Simulation summary

* a shorted capacitor of wurtzite AlN (0001) between Ru(0001) electrodes, 8 cation planes thick, hcp Ru strained to fit the film, abrupt single-domain model, with 1/3 N removed for each outermost cation at its top interface, polarized toward the top interface, planes counted from the interface that the polarization points away from: r2SCAN+rVV10 (remark: not checked against measurements) layer-averaged cation Bader charge (cation layer 7) 2.38 e, layer-averaged cation Bader charge (cation layer 8) 2.09 e
* a shorted capacitor of wurtzite Al0.67Sc0.33N (0001) between Al(111) electrodes, 8 cation planes thick, ordered alloy with zigzag chains of the rarer cation, fcc Al strained to fit the film, abrupt single-domain model, polarized from bottom to top, with one N vacancy in the outermost layer at the bottom interface, one per 55 Å², neutral cell, planes counted from the interface that the polarization points away from: r2SCAN+rVV10 (remark: not checked against measurements; an electrode reconstructed) layer-averaged cation Bader charge (cation layer 7) 2.23 e, layer-averaged cation Bader charge (cation layer 8) 2.05 e
* capacitor stack at 0 V (film: wurtzite Al0.86Sc0.14N (0001), both electrodes: Ti (0001)), d = 8 cation planes, chain-ordered alloy, hcp Ti electrode strained to the film, single polar domain, plane numbering starting from the interface P points away from: r2SCAN+rVV10 (remark: not checked against measurements; an interface reacted) layer-averaged cation Bader charge (cation layer 7) 2.32 e, layer-averaged cation Bader charge (cation layer 8) 1.66 e
* a shorted capacitor of wurtzite Al0.67Sc0.33N (0001) on Pt(111) and under Zr-ended ZrN(111), 8 cation planes thick, ordered alloy with zigzag chains of the rarer cation, fcc Pt and rock-salt ZrN strained to fit the film, abrupt single-domain model, polarized away from the top interface, planes counted from the interface that the polarization points away from: r2SCAN+rVV10 (remark: not checked against measurements) layer-averaged cation Bader charge (cation layer 7) 2.23 e, layer-averaged cation Bader charge (cation layer 8) 2.19 e
* capacitor at V = 0 (film: wurtzite ZnO (0001), both electrodes: ZrN (111) with Zr termination), 8 cation planes thick, rock-salt ZrN strained to fit the film, single domain, planes counted from the interface that the polarization points away from: r2SCAN+rVV10 (remark: not checked against measurements; an interface reacted) layer-averaged cation Bader charge (cation layer 7) 0.92 e, layer-averaged cation Bader charge (cation layer 8) 0.30 e
* polar Pca2_1 HfO2(001) slab between the Ti faces of two TiN(111) electrodes shorted together, 8 cation planes thick, rock-salt TiN strained to fit the film, abrupt single-domain model, polarization counted from cubic fluorite, with 1/2 O removed and 1/2 N added for each outermost cation at its top interface, polarized toward the top interface, planes counted from the interface that the polarization points away from: r2SCAN+rVV10 (remark: not checked against measurements) layer-averaged cation Bader charge (cation layer 7) 2.62 e, layer-averaged cation Bader charge (cation layer 8) 1.89 e
* polar Pca2_1 ZrO2(001) slab between the (110) faces of two tungsten electrodes shorted together, 8 cation planes thick, bcc W strained to fit the film, abrupt single-domain model, polarization counted from cubic fluorite, with 1/2 O added for each outermost cation at its top interface, polarized away from the top interface, planes counted from the interface that the polarization points away from: r2SCAN+rVV10 (remark: not checked against measurements) layer-averaged cation Bader charge (cation layer 7) 2.67 e, layer-averaged cation Bader charge (cation layer 8) 2.28 e
* polar Pca2_1 Hf0.5Zr0.5O2(001) slab between the Ti faces of two TiN(111) electrodes shorted together, 8 cation planes thick, ordered alloy, rock-salt TiN strained to fit the film, abrupt single-domain model, polarization counted from cubic fluorite, with W in place of the metal of the electrode's first plane at its top interface, polarized toward the top interface, planes counted from the interface that the polarization points away from: r2SCAN+rVV10 (remark: not checked against measurements) layer-averaged cation Bader charge (cation layer 7) 2.67 e, layer-averaged cation Bader charge (cation layer 8) 2.31 e
* wurtzite Al0.67Sc0.33N(0001) thin-film capacitor with its top and bottom Mo(110) electrodes shorted together, 8 cation planes thick, ordered alloy with zigzag chains of the rarer cation, bcc Mo strained to fit the film, abrupt single-domain model, polarized from bottom to top, with one N vacancy in the layer of cation plane 4 from the bottom, one per 83 Å², neutral cell, planes counted from the interface that the polarization points away from: r2SCAN+rVV10 (remark: not checked against measurements) layer-averaged cation Bader charge (cation layer 7) 2.22 e, layer-averaged cation Bader charge (cation layer 8) 2.02 e
* capacitor stack at 0 V (film: wurtzite Al0.67Sc0.33N (0001), both electrodes: Ru (0001)), 8 cation planes thick, ordered alloy with zigzag chains of the rarer cation, hcp Ru strained to fit the film, abrupt single-domain model, with 1 N added for each outermost cation at its top interface, polarized toward the top interface, planes counted from the interface that the polarization points away from: r2SCAN+rVV10 (remark: not checked against measurements) layer-averaged cation Bader charge (cation layer 7) 2.23 e, layer-averaged cation Bader charge (cation layer 8) 2.24 e
* (001)-oriented LaNiO3/P4mm-PbZr0.5Ti0.5O3/LaNiO3 heterostructure with LaO-terminated electrodes under short-circuit boundary conditions, 17 cation planes thick, ending in (Zr,Ti)O2, ordered alloy, cubic perovskite LaNiO3 strained to fit the film, abrupt single-domain model, planes counted from the interface that the polarization points away from: r2SCAN+rVV10 (remark: not checked against measurements; the electrode is strained by up to 5.1%) layer-averaged cation Bader charge (cation layer 7) 2.47 e, layer-averaged cation Bader charge (cation layer 8) 1.40 e, layer-averaged cation Bader charge (cation layer 9) 2.47 e, layer-averaged cation Bader charge (cation layer 10) 1.41 e, layer-averaged cation Bader charge (cation layer 11) 2.47 e, layer-averaged cation Bader charge (cation layer 12) 1.41 e